Calculated properties

formula  symmetry  case  method  remark  result
amorphous SiBCN with 8% H (modelled as Si28B24N54C8H10)  -  one CO molecule  r²SCAN+rVV10  not checked against measurements; the glass is a bond-switching model; for the intact gas, which may also react with the glass; may be too low, as a cell with no path isn't counted  median activation energy of permeability for 4 model cells (peak of the lowest-barrier path across the glass, gas-phase reference) 0.94 eV; ZPE-corrected permeation barrier (highest point on the lowest-barrier path through the glass, relative to the free gas, median of 4 cells) 0.99 eV
the gas-phase addition WOCl4 + H2O → W(OH)2Cl4  -  -  PBE0-D3(BJ)//ωB97X-D3(BJ)  not checked against measurements  H(products) − H(reactants) at 298 K 5.2 kJ/mol
β-Si3N4  #176  interstitial potassium atom (K_i), using elemental reference phases for the atomic chemical potentials  r²SCAN with HSE06 band edges  a lower state may be missing; not checked against measurements  defect formation enthalpy with the Fermi energy at midgap 1.44 eV; most stable charge state with the Fermi level at midgap 1 e
isolated neutral N–Br diatomic system  -  state: lowest found, energy reference: free atoms  scalar-relativistic Hartree-Fock  not checked against measurements  pair potential V(r) at r = 0.9 Å 70.28 eV; pair potential V(r) at r = 1 Å 41.14 eV; pair potential V(r) at r = 1.1 Å 23.55 eV; pair potential V(r) at r = 1.2 Å 13.11 eV; pair potential V(r) at r = 1.3 Å 6.996 eV; pair potential V(r) at r = 1.4 Å 3.468 eV
bare (0001) face of ruthenium  -  bis(cyclopentadienyl)ruthenium adsorbed on a full inhibitor layer of 3-hexyne (bound by hexyne → C6H9* + ½ H2; 3.2 per nm²), less one molecule per cell,, 1.57 nm² supercell  transition-state theory on optB88-vdW//r²SCAN+rVV10  not checked against measurements; with estimated vibrations  Ea(molecular desorption, 250 °C) in the Arrhenius rate law 0.55 eV; log10 of the rate coefficient for molecular desorption in s⁻¹ at 150 °C 9.8; log10 of the rate coefficient for molecular desorption in s⁻¹ at 250 °C 11.0; log10 of the rate coefficient for molecular desorption in s⁻¹ at 350 °C 11.9
slab model of the monoclinic Hf0.5Zr0.5O2 (100) surface (P21/c, free-standing, 6 cation layers)  -  hafnium and zirconium occupying alternate planes, 2 HF added to each face of the 27 Å² cell  one-shot HSE06 on r²SCAN+rVV10 orbitals and geometries  not checked against measurements; sensitive to the arrangement of H; the k-mesh can miss a band edge  mean electron affinity χ of the two faces, referenced to the bulk conduction band minimum 3.22 eV
ZnO (wurtzite), Ca content 8.33% of cation sites  -  (0001) film, equibiaxial strain 0%, one SQS realization (Zn44Ca4O48), single polarization domain  r²SCAN+rVV10  -  clamped-ion piezoelectric coefficient e33 -0.64 C/m2; e33 − e33^(0), with e33^(0) the clamped-ion term 2.15 C/m2; unrelaxed-ion elastic constant C33 290 GPa
InGaZnO4 (amorphous)  -  Ga atom (bonded to 4 O; 3.80 Å from the defect) at an O vacancy holding two H (charge 0; as two H on metals; the missing O was bonded to 3 In and 1 Zn; nearest metals In at 1.8 Å, Zn at 2.0 Å, In at 2.2 Å, In at 2.6 Å and Ga at 3.5 Å)  LAK on r²SCAN geometries  such values missed their lab check; a learned potential made the glass; includes a lasting rearrangement of the glass  ⁷¹Ga quadrupolar coupling constant C_Q 11.4 MHz
CH3N(CH3)CH2CH2NCH3 adsorbed on Ni/Si-terminated NiSi(111)  -  -  r²SCAN+rVV10//rev-vdW-DF2  the same calculation in rev-vdW-DF2 missed its lab check  ΔEf (vs. CH4(g), NH3(g), H2(g)) 3.49 eV
SiO2 on Si0.75Ge0.25(001) coherently strained to Si  -  Si dangling bond (backed by two Si and one Ge, a centre of the Pb family) near the interface, 0.9 Å into the Si0.75Ge0.25 from interface 1, total charge 0, reaction: Si-H + H′2 → Si-H′ + HH′  r2SCAN  one path at one site in one model; only H's modes are counted; the same calculation in HSE06 missed its lab check  zero-point energy of the transition state minus that of the reactant state, with hydrogen -0.036 eV; zero-point energy correction to the forward activation energy, with deuterium -0.026 eV; ZPVE correction to the reverse reaction barrier with H -0.045 eV; ZPVE correction to the reverse reaction barrier with D -0.032 eV; zero-point energy correction to the reaction energy, with hydrogen 0.009 eV; ZPE correction to the reaction energy (D) 0.006 eV
the aqueous cleavage of the Si-Si bond of SiH3-SiH3 (a cluster model of silicon) by HF with H3O⁺  -  3 further explicit waters, etchant at 1 mol/L, its parts already together, direct path with no adduct  r²SCAN-D4/SMD//B3LYP-D4  this method missed its lab check  ΔGRC relative to isolated reactants (T = 25 °C) 30.1 kJ/mol; Gibbs energy of activation Δ‡G at 25 °C referenced to the separated reactants (Si–F bond making, Si–Si bond breaking, 3 hydrogen transfers) 133.5 kJ/mol; product-complex free energy at 25 °C, referenced to the free reactants -40.8 kJ/mol
reaction HCOOH* → CHOH* + O* on Rh(211) precovered with 1.7 hfac per nm²  -  1.78 nm² cell, hfac: hexafluoroacetylacetonate  optB88-vdW//rev-vdW-DF2  the same calculation in rev-vdW-DF2 missed its lab check on clean surfaces' barriers; the search may have missed a lower arrangement of the layer; any barrier to entering the layer is left out  ETS relative to the gas-phase reactant -0.07 eV